DFT results

β-Si₃N₄ (0001) facet functionalized with NH₂ at 6.0/nm² and NH at 6.0/nm², intact adsorbed Ti(OMe)4, coverage = 0.67/nm2
functional: r2SCAN on r2SCAN+rVV10 geometries
shift of the vacuum level by the adsorbate (relative to the adsorbate-free surface): 0.24 eV

bixbyite In2O3 in Ia-3, F on O's site next to Si on In's site, charge +2, C1 symmetry, local vibrational mode: the highest of 5, mainly a stretch of O-Si
functional: r2SCAN
remark: its lab check passed, but had no case like this
isotope shift of the harmonic wavenumber (³⁰Si in place of ²⁸Si at the defect's Si): -9.5 cm-1
isotope shift of the harmonic wavenumber (¹⁸O in place of ¹⁶O at an O 1.67 Å from the defect's Si): -24.3 cm-1

4H-silicon carbide, chlorine–carbon defect pair (Cl_C–Cᵢ), C_h site, net magnetic moment 1 μB when the charge is 0 and 0 μB when it is -1
functional: HISS
remark: it has rearranged away from the named sites; such values missed their lab check
relaxation energy (charge 0, from the geometry of charge -1): 0.54 eV
Huang Rhys factor (charge 0, from the geometry of charge -1): 7.2
effective phonon energy (charge 0, along the 0/-1 configuration coordinate): 70 meV
relaxation energy (charge -1, from the geometry of charge 0): 0.43 eV
Huang Rhys factor (charge -1, from the geometry of charge 0): 5.9
effective phonon energy (charge -1, along the 0/-1 configuration coordinate): 67 meV

Si–C bond cleavage in the low-k organosilicate cluster model Si(OH)₂F–CH₃ by OH⁻ with N(CH₃)₄⁺ in aqueous solution, with 3 extra water molecules treated explicitly, 1 mol L⁻¹ preassembled etchant, via an associative pathway
functional: ωB97M-V/SMD//B3LYP-D4
remark: this method missed its lab check
Gibbs energy of the reactant complex relative to the separated reactants (25 °C): -23.6 kJ/mol
Gibbs energy of the first transition state relative to the separated reactants (Si-O forms, 25 °C): 31.3 kJ/mol
Gibbs energy of the intermediate relative to the separated reactants (adduct, 25 °C): -0.4 kJ/mol
Gibbs energy of the second transition state relative to the separated reactants (Si-C breaks and H transfer, 25 °C): 106.3 kJ/mol
Gibbs energy of the product complex relative to the separated reactants (25 °C): -110.4 kJ/mol

zincblende aluminum arsenide, carbon–vacancy defect pair (CAs–VAs), charge 0, atom: Al with 1 C at 1.95 Å and 2 As at 2.46 Å, 1.9 Å from the defect
functional: r2SCAN
Bader charge of Al (ground state): 1.98 e
change in the Bader charge of Al (from the perfect crystal): -0.01 e

beta-gallium oxide in #12, substitutional silver impurity at the gallium site (AgGa), charge +2, on the Ga site with 6 O at 1.94 to 2.07 Å, atom: Ag with 6 O at 1.99 to 2.05 Å, part of the defect
functional: r2SCAN
Bader charge of Ag (ground state): 1.48 e

anatase polymorph of TiO₂ with 4 Zn and 8 Ta incorporated substitutionally at Ti sites for every 12 formula units, lowest in energy of the arrangements tried, relaxed to σ_ij = 0, P1̄ space group, indexed on the ideal anatase cell with a ≤ b
functional: PBEsol on r2SCAN+rVV10 geometries
remark: not checked against measurements
mean Born effective charge of Ta along a: 6.52 e
mean Born effective charge of Ta along b: 7.11 e
mean Born effective charge of Ta along c: 5.93 e
mean Born effective charge of Zn along a: 2.76 e
mean Born effective charge of Zn along b: 2.47 e
mean Born effective charge of Zn along c: 2.72 e

As_Si substitution at a Si dangling-bond site with two N and one O neighbours, near the Si₄O₅N₂/Si(001) interface, 1.9 angstroms inside the Si₄O₅N₂ (amorphous) from interface 1
functional: HSE06
remark: one site in one model
net spin moment (charge state 0): 0.00 μB
length of the As atom's shortest bond, to O (charge state 0): 1.766 Å
intrinsic atomic orbital (IAO) charge of the As atom (charge state 0): 1.14 e

clean In₀.₅Ga₀.₅As(110) surface, Cl atom (bonded to Mo, and to In of the surface) of intact adsorbed MoO2Cl2, coverage = 0.69/nm2
functional: HSE06 ΔSCF on r2SCAN+rVV10 geometries
remark: not checked against measurements; the alloy is an ordered stand-in
core-level Cl 2p3/2 binding-energy shift (relative to Cl bonded to Mo in gaseous MoO2Cl2): -2.89 eV

Al₂O₃ (bulk) in R-3c, etch reaction 1/2 Al2O3(s) + 3 HCl(g) + en(g) → AlCl3(en)(g) + 1.5 H2O(g) (en = ethylenediamine)
functional: RPBE//r2SCAN+rVV10
remark: only r2SCAN+rVV10 has a lab check's verdict
overall reaction energy per atom removed: -0.93 eV

single Rh atom adsorbed on monolayer MoTe₂
functional: PBEsol
remark: the same calculation in r2SCAN+rVV10 missed its lab check on metal adatoms
adsorption energy from the free atom (negative if bound): -3.927 eV

isolated slab with 8 metal-atom layers built from bulk ferroelectric Pca21 Hf₀.₅Zr₀.₅O₂ in the (101) orientation, polar axis: c, ordering: alternate Hf/Zr planes, positive face: F⁻ added, negative face: O → F, count on each face: 2 per 37 Å² cell
functional: r2SCAN+rVV10
remark: not checked against measurements; includes the effect of the field from its faces' net charge; the bare film is only metastable; it may have no barrier to the lower form; only metastable
energy change from the bare film (per pair of charges put on the faces, taking up HF and giving off H2O, negative if favorable): -2.966 eV

a-In-Zn-O (cation ratio In:Zn = 1:2), O atom (bonded to 2 In and 2 Zn; 2.30 Å from the defect) at an O vacancy holding two H (charge +2; as one H on metal and a hydroxyl; the missing O was bonded to 2 In and 2 Zn; nearest metals Zn at 1.9 Å, In at 2.4 Å, Zn at 2.7 Å, In at 2.7 Å and Zn at 3.1 Å)
functional: HSE06 on r2SCAN geometries
remark: such values missed their lab check; a learned potential made the glass
quadrupole coupling C_Q of ¹⁷O: -1.72 MHz

a-In-Zn-O (cation ratio In:Zn = 1:3), O atom (bonded to 1 In and 3 Zn; 3.44 Å from the defect) at interstitial H (charge -1; as a hydroxyl; nearest metals Zn at 2.3 Å, Zn at 2.5 Å, Zn at 2.7 Å, In at 2.7 Å and In at 2.7 Å)
functional: r2SCAN
remark: such values missed their lab check; a learned potential made the glass; it may ionize in a larger cell; metals trap two of the electrons, and in HSE06 such forms are almost never as stable as charge +1
quadrupole coupling C_Q of ¹⁷O: -1.39 MHz
field-gradient asymmetry η: 0.33

reaction of adsorbed Ir(CH₂CHCH₂)₃ with adsorbed O to give adsorbed Ir(CH₂CHCH₂)₂(CH₂CHCH) and adsorbed OH on Ir(211) pre-covered with 7.7 O atoms per nm², surface cell area 1.82 nm²
functional: harmonic transition-state theory on rev-vdW-DF2
remark: this method missed its lab check on clean surfaces' barriers; a lower path, on which other bonds change too, may exist; may be too fast, as any rise to the separated fragments isn't counted
log10 of the forward rate constant in s⁻¹ (200 °C, per site at unit coverages): 1.1
log10 of the forward rate constant in s⁻¹ (300 °C, per site at unit coverages): 2.8
log10 of the forward rate constant in s⁻¹ (400 °C, per site at unit coverages): 4.0

a-Ga-Zn-O (cation ratio Ga:Zn = 1:2), Zn atom (bonded to 4 O; 3.64 Å from the defect) at an O vacancy (charge 0; the missing O was bonded to 1 Ga and 2 Zn; nearest metals Zn at 1.3 Å, Ga at 1.6 Å, Zn at 2.2 Å, Zn at 3.4 Å and Ga at 3.4 Å)
functional: r2SCAN
remark: such values missed their lab check; a learned potential made the glass; the sign means little, as η is near 1
quadrupole coupling C_Q of ⁶⁷Zn: 17.9 MHz
field-gradient asymmetry η: 0.94